Ga2AlN3 in P3m1, #156, ε_[0001] = +1.5%, uniaxial by DFT (r2SCAN) => average transverse strain -0.238 %
Ga3Al3P2Sb4 in P3m1, -1.5% uniaxial strain along [11-20] by DFT (r2SCAN) => average transverse strain 0.357 %
akimotoite (MgSiO3) in R-3, #148, ε_[1-100] = +1.5%, uniaxial by DFT (r2SCAN) => average transverse strain -0.348 %
Li2PbGeS4 in I-42m, #121, ε_[001] = +1.2%, uniaxial by DFT (r2SCAN) => average transverse strain -0.356 %
wurtzite InAs in P63mc, -1% uniaxial strain along [11-20] by DFT (r2SCAN) => average transverse strain 0.268 %
Ta3ZrW2 in P4/mmm, #123, ε_[001] = +2%, uniaxial by DFT (r2SCAN) => average transverse strain -0.574 %
MgLa3Y2 in P4/mmm, #123, ε_[110] = +0.75%, uniaxial by DFT (PBEsol) => average transverse strain -0.250 %
Sn3S2Se4 in P3m1, -1% uniaxial strain along [0001] by r2SCAN+D3(BJ) => average transverse strain 0.079 %
1T-NbSe2 in P-3m1, #164, ε_[1-100] = -0.75%, uniaxial by rVV10 => average transverse strain 0.190 %
B3PAsSb in P3m1, -1.6% uniaxial strain along [0001] by DFT (r2SCAN) => average transverse strain 0.187 %
Zr5Ru3 in P4/mmm, #123, ε_[110] = -0.75%, uniaxial by DFT (r2SCAN) => average transverse strain 0.267 %
Ag3PO4 in P-3m1, #164, ε_[11-20] = +1%, uniaxial by hybrid DFT (HSE06) => average transverse strain -0.460 %
SrCu in R-3m, #166, ε_[0001] = -1%, uniaxial by DFT (r2SCAN) => average transverse strain 0.135 %
Na2SnTeO6 in R3, #146, ε_[0001] = -1%, uniaxial by DFT (r2SCAN) => average transverse strain 0.095 %
NaMoCl6 in R-3, #148, ε_[0001] = +3%, uniaxial by DFT (r2SCAN) => average transverse strain -0.787 %
AlBNP in P3m1, #156, ε_[1-100] = -3%, uniaxial by DFT (r2SCAN) => average transverse strain 0.506 %
Ti3Cu4 in I4/mmm, #139, ε_[001] = -1%, uniaxial by DFT (r2SCAN) => average transverse strain 0.343 %
27R-SiC in R3m, #160, ε_[0001] = -2%, uniaxial by DFT (r2SCAN) => average transverse strain 0.179 %
Fe6AlGaSi4 in I4/mmm, #139, ε_[001] = +3%, uniaxial by DFT (r2SCAN) => average transverse strain -0.745 %
WC-type MoP, ε_[1-100] = +1.6%, uniaxial by DFT (r2SCAN) => average transverse strain -0.372 %
nine-layer rhombohedral BaRuO3, ε_[0001] = -1.6%, uniaxial by DFT (r2SCAN) => average transverse strain 0.442 %
Ra2LaSbO6 in R-3, #148, ε_[11-20] = +0.75%, uniaxial by DFT (PBEsol) => average transverse strain -0.241 %
w-BN in P6_3mc, #186, ε_[11-20] = -2.4%, uniaxial by DFT (r2SCAN) => average transverse strain 0.220 %
CdZn3S3Te in P3m1, #156, ε_[1-100] = -0.75%, uniaxial by hybrid DFT (HSE06) => average transverse strain 0.222 %
Na2ThP2 in P-3m1, +1.5% uniaxial strain along [0001] by DFT (r2SCAN) => average transverse strain -0.289 %
C40 CrSi2, ε_[0001] = -2.4%, uniaxial by DFT (r2SCAN) => average transverse strain 0.554 %
WMn2Pt in P4/mmm, #123, ε_[110] = +1.6%, uniaxial by DFT (PBEsol) => average transverse strain -0.425 %
V2AlC MAX phase, ε_[1-100] = +3%, uniaxial by DFT (r2SCAN) => average transverse strain -0.612 %
GaBP2 in P-4m2, #115, ε_[001] = +1%, uniaxial by DFT (r2SCAN) => average transverse strain -0.244 %
2H-ScCuO2 in P63/mmc, -2% uniaxial strain along [1-100] by DFT (r2SCAN) => average transverse strain 0.450 %
Mg2STe in P3m1, -1% uniaxial strain along [0001] by hybrid DFT (HSE06) => average transverse strain 0.308 %
TaIrRhZn in I-4m2, #119, ε_[001] = -0.75%, uniaxial by DFT (r2SCAN) => average transverse strain 0.309 %